Simulation summary

Hg2SnSiP4 (space group I-4) by PET-OMat-S (machine-learned potential) -> lowest optical phonon at the zone centre (negative if imaginary) 36.71 cm⁻¹, mean lattice thermal conductivity at 300 K 1.766 W/(m K), lattice thermal conductivity across the c axis at 300 K 1.833 W/(m K), lattice thermal conductivity along the c axis at 300 K 1.633 W/(m K), mean lattice thermal conductivity at 300 K with a single isotope of each element 1.784 W/(m K)
Mo3WO12 (space group Cm) by PBEsol (remark: doubtful) -> mean electronic relative permittivity 5.878, long-wavelength refractive index (mean over directions) 2.425
HfSi4C5 (space group #8) by r2SCAN -> density of states within about 0.2 eV of the Fermi level 0.245 states/eV per atom
Ti3HfAl8 (space group #156) by MACE-MPA-0 (machine-learned potential) -> lowest optical phonon at the zone centre (negative if imaginary) 96.33 cm⁻¹
wurtzite silicon carbide, +4.5% shear strain between [11-20] and [1-100] by PBEsol+D3(BJ) -> energy relative to the unstrained cell 12.93 meV/atom, shear stress 8.951 GPa
BaLaZn2Sn2 (space group #164) by vdW-DF3-opt2 -> calculated band gap 0.0 eV
Ta5Al (space group #65) by r2SCAN+rVV10 -> volume 17 Å³ per atom
Sc2CH2 (space group #164), +1% biaxial strain in the (0001) plane by r2SCAN -> lattice constant a 3.397 Å, lattice constant c 5.468 Å, density 3.157 g/cm³, mean distance to the nearest neighbour 2.155 Å, shortest distance from Sc to its first shell of neighbours 2.115 Å, longest distance from Sc to its first shell of neighbours 2.315 Å
YCd2SbO6 (space group #146), +1.5% shear strain between [0001] and [11-20] by MACE-MPA-0 (machine-learned potential) -> lowest optical phonon at the zone centre (negative if imaginary) 80.23 cm⁻¹
Ga2AlPAs2 (space group #156), at 4 GPa by HSE06 -> volume 21 Å³ per atom
RbMgSb (space group P4/nmm) by HSE06 -> calculated band gap 1.6 eV
SnSi3 (space group P-6m2) by PET-OMAD-S (machine-learned potential) -> shear modulus (Hill average) 35.63 GPa, Young's modulus (Hill average) 91.45 GPa, elastic constant C11 120.7 GPa, elastic constant C12 51.12 GPa, elastic constant C13 35.32 GPa, elastic constant C33 148.6 GPa
WMo3S6Te2 (space group #156), -1.2% biaxial strain in the (0001) plane by HSE06 -> calculated smallest direct gap 1.867 eV
Cu2HgBrCl2I (space group #1), +0.8% biaxial strain in the (001) plane by HSE06 (remark: without LO-TO splitting) -> top optical phonon 215 cm⁻¹
RbYSTe (space group #160), on the lattice of CsYSTe by PBEsol -> static permittivity 14
Sr4Li3AgAs4 (space group #44) by r2SCAN -> hole mass (harmonic mean over directions) 0.266 m_e, shear modulus (Hill average) 35.79 GPa, Young's modulus (Hill average) 85.26 GPa, highest zone-centre vibration of the computed cell 412.7 cm⁻¹, Poisson's ratio (Hill average) 0.191, longitudinal speed of sound in a polycrystal 4.573 km/s